compound & space group & theory & mean atomic volume [Å³ per atom] \\
\hline
Ag$_2$HfS$_2$Se & C2/m & r²SCAN & 23 \\
Zr$_8$CrFe$_2$Pt & C222 & MACE-MPA-0 (machine-learned potential) & 19 \\